Within r²SCAN with HSE06 band edges, a vacant calcium site (VCa) in dolomite CaMgC2O6 is found to have a (2-/-) double acceptor level above the valence band of 2.76 eV and a (2-/-) double acceptor level below the conduction band of 4.45 eV.
A tantalum antisite on the niobium site (TaNb) in Nb3TaLi4O12 (R3, #146) (site 3a at 0 0 0.11) was studied in r²SCAN with HSE06 band edges (remark: further charges may be stable; Its formation energy is below zero at every Fermi level, so either the crystal takes up this defect in bulk, or a competing phase that would limit it isn't listed), where its (0/4+) transition level above the valence band equals 0.86 eV and its (0/4+) transition level below the conduction band equals 4.18 eV.